Computed values

formula, space group, system, experimental value, method, remark, result
TaPd₆Bi, P4/mmm, -, -, GGA-PBEsol, -, compression modulus 177 GPa
C₄H₁₂Br₄CuN₂, C2/c, at 3 GPa, -, r²SCAN+D3(BJ), -, softest optical mode frequency at q = 0 (negative if unstable) 38.52 cm-1
Sc₅PdIn₄, P4/mmm, -, -, r²SCAN, "doubtful: the average over energy may be far from the value at the Fermi level itself, and can even change the other way", mean density of states in a window of roughly ±0.2 eV centred on EF 0.716 states/eV per atom
C₁₀H₆Br₂AuI₄N₂, P-1, -, -, optB88-vdW, doubtful: it includes the strain energy of another functional's geometry, enthalpy of formation 0.0 eV per atom
Sc₈C₄S₂TeSe, Imm2, -, -, PET-OMAD-S (machine-learned potential), -, enthalpy of formation -1.2 eV per atom
TbPtC₂, Amm2, -, -, r²SCAN, -, magnetization M 1.5 μB/atom
brannerite-type zinc metavanadate, -, -1.5% biaxial strain in the (010) plane, -, GGA-PBEsol, doubtful, conduction-band effective mass 2.66 m_0
Fe₂TeS₆, P4₂/mnm, at 20 GPa, -, r²SCAN, -, cell parameter a 5.153 Å; c-axis length 10.61 Å; density 5.089 g/cc; mean nearest-neighbour distance 2.193 Å; d_min(S–first shell) 2.159 Å; longest S bond length in the first coordination shell 2.481 Å
SnPt₂SSe₅, Cm, on the lattice of TiPt2SSe5, -, r²SCAN+D3(BJ), -, mean nearest-neighbour distance 2.471 Å; mean distance between the tin site and the 6 closest atoms 2.607 Å
Sn₆Ge₅Pb, P3m1, -, -, HSE, -, theoretical E_gap 0.0 eV
CoPd3, R-3m, at 15 GPa, "CoPd3 (phase not stated) at ambient pressure: saturation moment per atom = 0.85 μB (extrapolated to 0 K and infinite field, magnetic induction)", LDA, -, magnetization M 0.7 μB/atom
LaPt₂Al₂, P4/nmm, -, -, SevenNet-0 (machine-learned potential), -, enthalpy of formation -1.1 eV per atom
Sc₃Sb₂Te, C2/m, Immm order, -, r²SCAN, -, mean density of states in a window of roughly ±0.4 eV centred on EF 0.445 states/eV per atom
TaPd₆Al, P4/mmm, -, -, GGA-PBEsol, -, volume per atom 15 Å³/atom
Nb₂TaSiGe₅, C2, -2.4% biaxial strain in the (001) plane, -, GGA-PBEsol, -, mean density of states in a window of roughly ±0.2 eV centred on EF 0.416 states/eV per atom; energy difference ΔE with respect to the unstrained lattice 22.51 meV atom⁻¹; average in-plane stress (tensile positive) -10.05 GPa
NiPdSi₂, P4mm, -, -, MACE-MPA-0 (machine-learned potential), -, volume per atom 13 Å³/atom
Ga₄Te₂SeS, R3m, -, -, rev-vdW-DF2, doubtful: the gap is so narrow that the bands may be inverted, hole eff. mass (directional harmonic avg.) 0.143 m_0
Pb₃VN₃, Cmcm, -, -, r²SCAN, -, density 8.895 g/cc; mean nearest-neighbour distance 2.099 Å; cell parameter a 8.674 Å; lattice parameter b 11.41 Å; c-axis length 5.391 Å; mean distance between the lead site and the 5 closest atoms 2.797 Å
Ca₅In₄Sn, P4/mmm, -, -, MACE-MPA-0 (machine-learned potential), -, compression modulus 32 GPa
C₆H₁₄P₄O₄Te₂, P-1, -1.2% biaxial strain in the (001) plane, -, r²SCAN+D3(BJ), -, hole eff. mass (directional harmonic avg.) 1.907 m_0
Co₃Mn₂Pd₂Ni, P-4m2, -, -, v2-sregTM, -, mean density of states in a window of roughly ±0.2 eV centred on EF 1.041 states/eV per atom; spin polarisation in the vicinity of the Fermi level -52.63 %; maximum site-projected spin moment 3.405 μB
WAu, Pm-3m, -, -, EAM (force field), -, volume per atom 17 Å³/atom
NiAs-type barium oxide, -, -0.8% biaxial strain in the (11-20) plane, -, TASK, -, median energy of optical excitations 9.728 eV
Fe₄Co₄N, I4/mmm, -, -, LDA, -, theoretical E_gap 0.0 eV